Computed values

crystal & system & theory & remark & result \\
\hline
non-crystalline Ta$_2$O$_5$ confined between the (001) faces of two TiN electrodes & Ta atom (bonded to 4 O at 1.72 to 1.94 Å; 3.0 Å into the amorphous Ta2O5 from the electrode's outer plane) in a stack & PBEsol ΔSCF on r²SCAN geometries & atoms' shifts narrowly missed their lab check; one small model of the interface; a final state screened by an electron from the metal, up to 1 eV under the poorly screened one; the oxide's binding energies are probably too high & difference of the Ta 4f binding energy from that of gaseous TaF5 (the solid's counted from the Fermi level, and the gas's from the vacuum level) -10.23 eV \\
monoclinic HfO2(001) between TaN(001) electrodes & Ta atom (bonded to 5 N at 1.97 to 2.53 Å; 2.0 Å from the defect's centre; in the electrode's outer plane) at an O vacancy (2.0 Å into the monoclinic HfO2(001) from the electrode's outer plane) in a stack & r²SCAN ΔSCF & atoms' shifts narrowly missed their lab check; one small model of the interface; the stack has a lower, rebuilt form; atoms move off their sites & difference of the Ta 4f binding energy from that of gaseous TaF5 (the solid's counted from the Fermi level, and the gas's from the vacuum level) -11.60 eV; core-level Ta 4f binding-energy shift (relative to the mean line inside the electrode without the defect) 0.34 eV \\